Computed values

transition-state theory on rev-vdW-DF2//r2SCAN+rVV10 gives the etch step *WBr2 + *Br → WBr3(g) (the W is an adatom, and takes Br from the terrace) on W(110) with 0.9×10¹⁴ Br/cm² on its terrace (simulation cell with a 1.13 nm² cross-section parallel to the surface) (remark: not checked against measurements; the products lie above the transition state) a log10 of the rate constant for crossing the barrier (in s⁻¹) at 25 °C of -9.7, a log10 of the rate constant for crossing the barrier (in s⁻¹) at 250 °C of -0.1 and a log10 of the rate constant for crossing the barrier (in s⁻¹) at 600 °C of 5.0. transition-state theory on HSE06-D3(BJ)//r2SCAN+rVV10 predicts that the reaction SiH2Cl2(g) → SiHCl2* + H* (dissociative adsorption) at the two atoms of one dimer (bare Si and bare Si) on clean Si(001)-2×1, with one Ga atom just under the site (2.36 nm² cell) (remark: r2SCAN+rVV10 missed its lab check on barriers) has a log10 of the rate constant in s⁻¹ from the adsorbed state at 800 °C of 11.3 and a log10 of the rate constant in s⁻¹ from the adsorbed state at 1000 °C of 11.4. transition-state theory on ωB97M-V//r2SCAN+rVV10 gives the reaction SiCl4(g) + H* → SiCl3* + HCl(g) (exchange with a surface group; the two bonds swap partners) at a surface Si atom on Si(110):H (cell cross-section 1.25 nm² parallel to the surface) (remark: not checked against measurements; another reaction may be faster) a log10 of the rate constant in s⁻¹ from the adsorbed state at 800 °C of -1.2 and a log10 of the rate constant in s⁻¹ from the adsorbed state at 1000 °C of 1.0. transition-state theory on HSE06-D3(BJ)//r2SCAN+rVV10 gives the reaction Cl* + H* → HCl(g) (recombinative desorption) at neighbouring atoms of two dimers in one row (Si-Cl and C-H) on otherwise clean Si(001)-2×1 (2.36 nm² cell) (remark: r2SCAN+rVV10 missed its lab check on barriers; a higher saddle may lie on the way; a state with two lone dangling bonds may have a lower, spin-polarized form; other bonds change too; the products lie above the transition state; the surface rearranged as it relaxed) a log10 of the rate constant in s⁻¹ at 400 °C of -4.5, a log10 of the rate constant in s⁻¹ at 600 °C of -0.2, a log10 of the rate constant in s⁻¹ at 800 °C of 2.5 and a log10 of the rate constant in s⁻¹ at 1000 °C of 4.3. transition-state theory on r2SCAN+rVV10 gives the reaction F* + H* → HF(g) (recombinative desorption) at the two atoms of one dimer (Ge-F and Ge-H) on otherwise clean Si(001)-2×1 (2.36 nm² cell) (remark: this method missed its lab check on barriers) a log10 of the rate constant in s⁻¹ at 400 °C of 0.8, a log10 of the rate constant in s⁻¹ at 600 °C of 3.6, a log10 of the rate constant in s⁻¹ at 800 °C of 5.4 and a log10 of the rate constant in s⁻¹ at 1000 °C of 6.7. transition-state theory on rev-vdW-DF2//r2SCAN+rVV10 predicts that the reaction SiH2Cl2(g) → SiHCl2* + H* (dissociative adsorption) at the two atoms of one dimer (bare Si and bare Si) on clean Si(001)-2×1, with one P atom in the nearest like top site that isn't bonded to the site (2.36 nm² cell) (remark: r2SCAN+rVV10 missed its lab check on barriers) has a log10 of the rate constant in s⁻¹ from the adsorbed state at 800 °C of 9.9 and a log10 of the rate constant in s⁻¹ from the adsorbed state at 1000 °C of 10.2. transition-state theory on ωB97M-V//r2SCAN+rVV10 gives the reaction O-Hf(NEt2)3* + NH3 → O-Hf(NH2)(NEt2)2* + HNEt2 (co-reactant's ligand exchange; following O-H* + Hf(NEt2)4 → O-Hf(NEt2)3* + HNEt2; the grafted Hf is bonded to one O and one OH of the surface) on hydroxylated (101) surface of α-cristobalite SiO2, 4.9 OH nm⁻², all single silanols (cell cross-section 1.63 nm² parallel to the surface) (remark: r2SCAN+rVV10 missed its lab check on barriers; a higher saddle may lie on the way; a lower path may exist) a log10 of the rate constant in s⁻¹ from the adsorbed state at 300 °C of 2.9 and a log10 of the rate constant in s⁻¹ from the adsorbed state at 400 °C of 4.4. transition-state theory on HSE06-D3(BJ)//r2SCAN+rVV10 predicts that the ligand transfer O* + Hacnac → O-H* + acnac* (acnac = 4-iminopent-2-en-2-olate), which hands acnac to a top Zr atom (originally bonded to 6 O) on bare monoclinic ZrO2(-111) (1.33 nm² cell) (remark: not checked against measurements; the barrier may be largely the molecule's release from another site) has a log10 of the rate constant (s⁻¹) from the adsorbed state at 150 °C of 9.3, a log10 of the rate constant (s⁻¹) from the adsorbed state at 250 °C of 9.9 and a log10 of the rate constant (s⁻¹) from the adsorbed state at 350 °C of 10.4. transition-state theory on r2SCAN+rVV10 predicts that the reaction Cl* + H* → HCl(g) (recombinative desorption) at neighbouring atoms of two dimers in one row (Ge-Cl and Ge-H) on Ge(001) 2×1 surface without co-adsorbates (cell cross-section 2.56 nm² parallel to the surface) (remark: this method missed its lab check on barriers; the products lie above the transition state) has a log10 of the rate constant in s⁻¹ at 300 °C of 1.1, a log10 of the rate constant in s⁻¹ at 400 °C of 2.8 and a log10 of the rate constant in s⁻¹ at 500 °C of 4.1. transition-state theory on rev-vdW-DF2//r2SCAN+rVV10 predicts that the etch step *RuO + *O → RuO2(g) (the Ru is an adatom, and takes O from the terrace) on Ru(0001) with 8.9×10¹⁴ O/cm² on its terrace (simulation cell with a 1.01 nm² cross-section parallel to the surface) (remark: not checked against measurements; the products lie above the transition state) has a log10 of the rate constant for crossing the barrier (in s⁻¹) at 25 °C of 5.5, a log10 of the rate constant for crossing the barrier (in s⁻¹) at 250 °C of 8.9 and a log10 of the rate constant for crossing the barrier (in s⁻¹) at 600 °C of 10.8. transition-state theory on rev-vdW-DF2//r2SCAN+rVV10 predicts that the reaction HfCl4 → HfCl3* + Cl* (dissociative adsorption) on bare rutile TiO2(110) (cell cross-section 1.15 nm² parallel to the surface) (remark: r2SCAN+rVV10 missed its lab check on barriers; sensitive to the slab's thickness) has a log10 of the rate constant in s⁻¹ from the adsorbed state at 100 °C of 10.4, a log10 of the rate constant in s⁻¹ from the adsorbed state at 200 °C of 11.1, a log10 of the rate constant in s⁻¹ from the adsorbed state at 300 °C of 11.6 and a log10 of the rate constant in s⁻¹ from the adsorbed state at 400 °C of 11.9. transition-state theory on ωB97M-V//r2SCAN+rVV10 gives the reaction O-H* + HfCl4 → O-HfCl3* + HCl (first ligand exchange) on MgO(111) hydroxylated to 13.1 bridging OH per nm² (cell cross-section 0.91 nm² parallel to the surface) (remark: r2SCAN+rVV10 missed its lab check on barriers) a log10 of the rate constant in s⁻¹ from the adsorbed state at 100 °C of 6.5, a log10 of the rate constant in s⁻¹ from the adsorbed state at 200 °C of 7.9, a log10 of the rate constant in s⁻¹ from the adsorbed state at 300 °C of 8.8 and a log10 of the rate constant in s⁻¹ from the adsorbed state at 400 °C of 9.4. transition-state theory on ωB97M-V//r2SCAN+rVV10 predicts that the reaction O-H* + SiMe3Cl → O-SiMe3* + HCl (first ligand exchange) on hydroxylated α-Al2O3 substrate, (0001) face, bridging OH site density 15.3 nm⁻² (cell cross-section 1.37 nm² parallel to the surface) (remark: r2SCAN+rVV10 missed its lab check on barriers; a lower path may exist) has a log10 of the rate constant in s⁻¹ from the adsorbed state at 100 °C of -10.6, a log10 of the rate constant in s⁻¹ from the adsorbed state at 200 °C of -5.6, a log10 of the rate constant in s⁻¹ from the adsorbed state at 300 °C of -2.4 and a log10 of the rate constant in s⁻¹ from the adsorbed state at 400 °C of -0.1. transition-state theory on r2SCAN+rVV10 gives the reaction O-H* + GaMe3 → O-GaMe2* + CH4 (first ligand exchange) on hydroxylated wurtzite ZnO(0001) with 5.6×10¹⁴ cm⁻² bridging OH groups (cell cross-section 1.08 nm² parallel to the surface) (remark: this method missed its lab check on barriers; a more strongly bound state lies off this path; the polar slab has an unscreened field) a log10 of the rate constant in s⁻¹ from the adsorbed state at 100 °C of -2.1, a log10 of the rate constant in s⁻¹ from the adsorbed state at 200 °C of 1.0, a log10 of the rate constant in s⁻¹ from the adsorbed state at 300 °C of 3.0 and a log10 of the rate constant in s⁻¹ from the adsorbed state at 400 °C of 4.4. transition-state theory on RPBE//r2SCAN+rVV10 predicts that the reaction N-H* + AlMe3 → N-AlMe2* + CH4 (first ligand exchange) on β-Si3N4(0001) terminated with 6.0 NH2 and 6.0 NH groups per nm² (cell cross-section 1.50 nm² parallel to the surface) (remark: r2SCAN+rVV10 missed its lab check on barriers) has a log10 of the rate constant in s⁻¹ from the adsorbed state at 400 °C of 4.9. transition-state theory on RPBE//r2SCAN+rVV10 predicts that the reaction N (adatom) + Sb (top layer) → N (top layer) + Sb (adatom) (an adatom's exchange into the top layer) on clean GaSb(110) surface (cell cross-section 1.58 nm² parallel to the surface) (remark: not checked against measurements; other bonds change too) has a log10 of the rate constant in s⁻¹ at 400 °C of 8.5, a log10 of the rate constant in s⁻¹ at 550 °C of 9.2 and a log10 of the rate constant in s⁻¹ at 700 °C of 9.7.